First-principles data

Formula & Case & Method & Remark & Equilibrium charge state for EF = E_VBM of a-In2O3 [e] & Stable charge state at the CBM of amorphous In2O3 [e] \\
\hline
In vacancy near the amorphous HfO2/amorphous In2O3 interface & depth in a-In2O3 = 3.0 Å, relative to interface 1 & HISS & one site in one model; shallow levels aren't counted; includes a wider rearrangement of the stack & 3 & -3 \\